| Crystal | Symmetry | System | Method | Remark | Result |
|---|---|---|---|---|---|
| CoPSe | P213 | (001) surface, 13.8 Å film | hybrid DFT (HSE06) | - | calculated band gap 1.16 eV |
| Ga4Ti2La | I4/mmm | - | DFT-PBEsol | - | bulk modulus 95 GPa |
| Hf3RhCo2Al3 | P-62m | (10-10) surface, 5.9 Å film | DFT (r2SCAN) | - | work function 3.66 eV |
| ZnAg5Mg | P4/mmm | neutral antisite Ag on the Mg sublattice, 28-atom supercell, referenced to the pure elements | DFT-PBEsol | - | formation energy 0.66 eV |
| La6SiGe2Se3 | C2/m | neutral La vacancy (next to 1 Ge, 3 Se and 2 Si), 36-atom supercell, referenced to the pure elements | DFT (r2SCAN) | - | formation energy 5.56 eV |
| ZnMg4Ca2 | R-3m | (0001) facet, 7.4 Å thick | DFT (r2SCAN) | doubtful | work function 3.67 eV |
| Ti6Pt7Al16 | Fm-3m | Hf substituting for Ti, 1 in 6 | r2SCAN+SOC | - | density of states within about 0.4 eV of the Fermi level 0.274 states/eV per atom |
| In4AlSb5 | I-4m2 | - | hybrid DFT (HSE06) | - | calculated widest gap near the Fermi level 0.661 eV; calculated gap between filled and empty levels 0.661 eV |
| GdNaSe2 | R-3m | (11-20) facet, 4.1 Å thick | MACE-MPA-0 (machine-learned potential) | - | surface energy 0.60 J/m² |
| RhTeCl | C2/m | two-dimensional structure, 2-layer-thick film | HSEsol | - | ionization potential 6.13 eV |
| Ba4Ga | I4/m | (001) surface, 12.5 Å film | SCAN+rVV10 | - | density of states within about 0.2 eV of the Fermi level 1.227 states/eV per atom |
| RuLaBa2O6 | P-1 | Lu-on-Ba substitution, 25% Lu substitution | DFT-PBEsol | not the ground state | net spin moment of the cell 5 μB |
| β-Lu2Si2O7 | - | Se-on-O substitution (site 3 of 3), substituted fraction x = 1/28 | DFT (r2SCAN) | doubtful: the cell isn't fully relaxed | substitution energy 5.23 eV |
| Al3Ga2Zr | C2/c | - | PET-MAD-S 1.6 (machine-learned potential) | - | lowest optical phonon at the zone centre (negative if imaginary) 65.20 cm⁻¹ |
| YMnB4 | Pbam | - | DFT-PBEsol | - | lattice constant a 5.877 Å; lattice constant b 11.36 Å; lattice constant c 3.356 Å |
| Si6C5Ge | Pm | neutral C vacancy (site 3 of 5), calculated in a cell of 24 atoms | hybrid DFT (HSE06) | - | density of states within about 0.4 eV of the Fermi level 0.084 states/eV per atom |